We ran CAM-B3LYP on sphalerite (ZnS) (remark: doubtful: it includes the strain energy of another functional's geometry) and found that its E − E(P63mc) is 3.52 meV/atom.
When InGeP in P3m1, No. 156 is calculated with hybrid DFT (HSE06) (remark: doubtful: it includes the strain energy of another functional's geometry), the E − E(P63mc) is -21.25 meV/atom.
When HfCuSn in P63/mmc is calculated with OFR2 (remark: doubtful: it includes the strain energy of another functional's geometry), the E − E(P63mc) is 14.50 meV/atom.
When CaAgAs in P-62m, No. 189 is calculated with DFT (LDA), the E − E(P63mc) is -42.60 meV/atom.
We ran DFT (LDA) on ScAgNiGa in P-3m1 (remark: doubtful: it includes the strain energy of another functional's geometry) and found that its E − E(P63mc) is 3.54 meV/atom.
We ran RPA@r2SCAN on SiC in P3m1, No. 156 and found that its E − E(P63mc) is 1.21 meV/atom.
We ran r2SCAN+D3(BJ) on InSeBr in P3m1, No. 156 and found that its E − E(P63mc) is -0.48 meV/atom.